Simulation summary

Na6Fe2O5 (sodium iron oxide) (Cm, no. 8) was studied in r2SCAN (remark: doubtful), where its hole effective mass (harmonic mean over directions) equals 3.955 m_e.

Ba2MnP2O8 (C2/m, no. 12) ((001) biaxial strain, ε_∥ = +1.6%, ε_⊥ = 0) was studied in r2SCAN (remark: doubtful), where its hole effective mass (harmonic mean over directions) equals 1.949 m_e.